Simulation summary

rSCAN gives TiC in P6$_{3}$/mmc a N(E) within ~0.2 eV of E$_{F}$ of 0.239 states/eV per atom and an average electron speed at the Fermi level of 4.502 10⁵ m/s.

LDA gives Ni$_{2}$SnSb in P-6m2 ((11-20)-plane biaxial strain: +2.25%) a N(E) within ~0.2 eV of E$_{F}$ of 0.533 states/eV per atom and an average electron speed at the Fermi level of 6.042 10⁵ m/s.

r2SCAN+rVV10 predicts that Co$_{2}$CuAl$_{3}$ in P4/mmm has a N(E) within ~0.2 eV of E$_{F}$ of 0.367 states/eV per atom.

PBEsol gives Sc2PdGa2 in Amm2 (on the lattice of Sc2NiGa2) a N(E) within ~0.2 eV of E$_{F}$ of 0.691 states/eV per atom.

r2SCAN gives RuIrCuZn in F-43m (remark: doubtful: the average over energy may be far from the value at the Fermi level itself, and can even change the other way) a N(E) within ~0.2 eV of E$_{F}$ of 0.884 states/eV per atom.

optB88-vdW gives Sc$_{2}$CoSnGe in C2/m a N(E) within ~0.2 eV of E$_{F}$ of 0.613 states/eV per atom.

r2SCAN predicts that In$_{3}$Ag$_{2}$Co$_{2}$Sb$_{3}$ in P3m1 has a N(E) within ~0.2 eV of E$_{F}$ of 0.500 states/eV per atom.

MS-B86bl gives Ti$_{2}$NbMn$_{3}$ in P4/mmm (-1.5% strain applied along the [001] axis) (remark: doubtful: the k-mesh, or the interpolation on it, may be too coarse) a N(E) within ~0.2 eV of E$_{F}$ of 0.969 states/eV per atom.

SCAN predicts that SrNiRuGe$_{2}$ in I-4m2 ((100)-plane biaxial strain: +1.6%) has a N(E) within ~0.2 eV of E$_{F}$ of 0.322 states/eV per atom.

TASK predicts that Ti$_{3}$S$_{4}$SeTe in P3m1 has a N(E) within ~0.2 eV of E$_{F}$ of 0.293 states/eV per atom.

PBEsol gives Cu$_{2}$CdGeSe$_{2}$Te$_{2}$ in Fmm2 (-2.4% strain applied along the [100] axis) a N(E) within ~0.2 eV of E$_{F}$ of 0.062 states/eV per atom, an E$_{strained}$ − E$_{unstrained}$ of 2.884 meV per atom and a uniaxial stress (+ tensile, − compressive) of -1.504 GPa.

vdW-DF-cx gives TiMoN$_{2}$ in P6$_{3}$/mmc (+0.75% shear deformation between [1-100] and [0001]) a N(E) within ~0.2 eV of E$_{F}$ of 0.433 states/eV per atom.

r2SCAN predicts that Au9Li in Pmmm has a N(E) within ~0.2 eV of E$_{F}$ of 0.267 states/eV per atom.

PBEsol predicts that V$_{2}$TaGe$_{6}$ in C222 has a N(E) within ~0.2 eV of E$_{F}$ of 0.515 states/eV per atom.

HSE06 gives Ta$_{2}$TiSiC$_{4}$ in P3m1 ((10-10)-plane biaxial strain: +2%) a N(E) within ~0.2 eV of E$_{F}$ of 0.379 states/eV per atom, an E$_{strained}$ − E$_{unstrained}$ of 9.771 meV per atom and a half-trace of the in-plane stress tensor (compression negative) of 6.180 GPa.

MS2 predicts that Cu5AgP in P4/mmm has a N(E) within ~0.2 eV of E$_{F}$ of 0.340 states/eV per atom.

r2SCAN predicts that Zr$_{2}$Si$_{3}$C$_{2}$Ge$_{3}$ in R3m has a N(E) within ~0.2 eV of E$_{F}$ of 0.510 states/eV per atom.

HSE03+SOC predicts that RuGa$_{2}$Al$_{6}$ in P-62m has a N(E) within ~0.2 eV of E$_{F}$ of 0.232 states/eV per atom.

SOGGA11 gives Mn2Ni3 in R-3m (remark: doubtful: the run may have ended in a false, metastable or unconverged electronic or spin state) a N(E) within ~0.2 eV of E$_{F}$ of 1.917 states/eV per atom and a maximum site-projected spin moment of 0.000 μ_B.

r2SCAN gives Zr$_{2}$Nb$_{2}$Ge$_{3}$ in C2/m ((001) in-plane biaxial strain of +2.25%, no out-of-plane cell relaxation) a N(E) within ~0.2 eV of E$_{F}$ of 0.419 states/eV per atom, an E$_{strained}$ − E$_{unstrained}$ of 16.30 meV per atom and a half-trace of the in-plane stress tensor (compression negative) of 5.948 GPa.

LDA (VWN) gives ZrPtSe$_{2}$Te$_{2}$ in P-3m1 a N(E) within ~0.2 eV of E$_{F}$ of 0.319 states/eV per atom.

MS1 gives In5N4Sb in R3m a N(E) within ~0.2 eV of E$_{F}$ of 0.130 states/eV per atom.

SOGGA predicts that Nb$_{5}$Mn$_{4}$Cu in P4/mmm has a N(E) within ~0.2 eV of E$_{F}$ of 0.478 states/eV per atom.

r2SCAN gives AuPbBi in P3m1 (+1% biaxial strain in the (0001) plane) a N(E) within ~0.2 eV of E$_{F}$ of 0.394 states/eV per atom, an average electron speed at the Fermi level of 8.516 10⁵ m/s, an E$_{strained}$ − E$_{unstrained}$ of 0.442 meV per atom and a half-trace of the in-plane stress tensor (compression negative) of 0.225 GPa.

rev-vdW-DF2 gives In$_{3}$NbP$_{2}$Cl$_{2}$ in Fmm2 a N(E) within ~0.2 eV of E$_{F}$ of 0.086 states/eV per atom.

HISS+SOC predicts that Ta$_{4}$IrCu$_{3}$ in Pmmm (+2.25% strain applied along the [010] axis) has a N(E) within ~0.2 eV of E$_{F}$ of 0.602 states/eV per atom, an E$_{strained}$ − E$_{unstrained}$ of 2.050 meV per atom and a uniaxial stress (+ tensile, − compressive) of 1.783 GPa.

v2-sregTM predicts that Ni$_{2}$ZrTi in C2/m has a N(E) within ~0.2 eV of E$_{F}$ of 0.632 states/eV per atom.

PBEsol gives Au$_{4}$Pb in I4/mmm a N(E) within ~0.2 eV of E$_{F}$ of 0.328 states/eV per atom.

MS-PBEl predicts that W2N3 in P63/mmc (+2.4% uniaxial strain along [0001]) has a N(E) within ~0.2 eV of E$_{F}$ of 0.371 states/eV per atom.

TPSS gives Co$_{2}$ZrSi$_{2}$ in I4/mmm (-2% strain applied along the [100] axis) a N(E) within ~0.2 eV of E$_{F}$ of 0.467 states/eV per atom.

PBEsol+SOC predicts that BaCo2Ge in P63/mmc (at 1.5 GPa) has a N(E) within ~0.2 eV of E$_{F}$ of 1.327 states/eV per atom, a maximum site-projected spin moment of 0.787 μ_B and a largest absolute orbital contribution to an atom's magnetic moment of 0.035 μ_B.

HSE06 gives Hf$_{5}$ZrC$_{2}$P$_{2}$ in Amm2 ((100)-plane biaxial strain: -1.5%) a N(E) within ~0.2 eV of E$_{F}$ of 0.263 states/eV per atom, an E$_{strained}$ − E$_{unstrained}$ of 8.072 meV per atom and a half-trace of the in-plane stress tensor (compression negative) of -5.554 GPa.